Calculated properties

With r2SCAN + T-matrix and Boltzmann transport, we obtain for a N atom occupying a Sb lattice site in cubic aluminum antimonide (q = -1, 1 unpaired spin, without phonon-carrier scattering) (remark: this method missed its lab check on dopants that give free carriers; the defect's scattering is probably a little low; leaves out scattering by the defect's spin or reorientation) a threshold defect concentration (lowering the lattice thermal conductivity at 300 K by 10%) of 2.8e+18 cm⁻³ and a threshold defect concentration (lowering the lattice thermal conductivity at 300 K by 50%) of 4.6e+19 cm⁻³.